Computed values

According to r2SCAN+U, monoclinic K<sub>2</sub>LiMnO<sub>4</sub> (C2/m) has an E<sub>form</sub> of -1.89 eV atom⁻¹.